Computed values

Q: What does r2SCAN molecular dynamics give for the gallium recoil atom in ordered In0.5Ga0.5As (CuAu-ordered zinc-blende lattice, recoiling atom coordinated by 4 As, 144-atom supercell at 0 K, launched roughly 3° away from [-1-1-1] (68° from the nearest bonded neighbour), 2.2 Å impact parameter on the In atom 3.5 Å ahead) (remark: not checked against measurements)?
A: The excess energy of the relaxed damaged cell over the undamaged cell following a recoil of 7.57 eV is 4.65 eV and the excess energy of the relaxed damaged cell over the undamaged cell following a recoil of 8.29 eV is 4.65 eV.

Q: What does PBEsol on r2SCAN geometries give for the oxygen recoil atom in InGaZnO4 (layered, Ga/Zn-ordered structure, axes b < a < c, bonded to 3 In and 1 Zn, 182-atom cell at 0 K, kicked along [-0.12 -1 0.98], 48° from pointing at a bonded neighbour, on a line that passes 0.6 Å from the Ga atom 4.5 Å ahead, one trajectory after a recoil of 15.7 eV) (remark: not checked against measurements)?
A: The stored energy of the relaxed damage is 5.51 eV.

Q: What does HSE06 on r2SCAN geometries give for the fluorine recoil atom in AlF3 (α-AlF3, CN = 2 (Al), 176 atoms, 0 K, knock-on along the Miller–Bravais direction [0.86 0.14 -1 0.32], 29° from the closest bond, miss distance 0.9 Å to the Al atom 1.6 Å in front, one MD run with 29.7 eV PKA energy) (remark: not checked against measurements)?
A: The stored energy of the relaxed damage is 5.52 eV.